compound  space group  case  functional  density of states within about 0.4 eV of the Fermi level [states/eV per atom]
hexagonal NbMoAlC  P6₃mc  neutral Al antisite on the Nb site, 32-atom supercell  MS-B86bl  0.423
tetragonal Nb₄N₅  I4/m  substitutional Hf impurity at the Nb site, with 25% hafnium  mBEEF  0.201